Computed values

gaseous IrBr3⁺, quartet, cation of: iridium tribromide | B2GP-PLYP-D3(BJ)//ωB97X-D3(BJ) (remark: a ground state's spin is unsure) | electronic energy of the doublet relative to the quartet -0.03 eV
gaseous Hf(MeCp)2⁻, quartet, anion of: bis(methylcyclopentadienyl)hafnium | B2GP-PLYP-D3(BJ)//ωB97X-D3(BJ) (remark: more diffuse functions might bind the anion more) | electronic energy of the doublet relative to the quartet 0.06 eV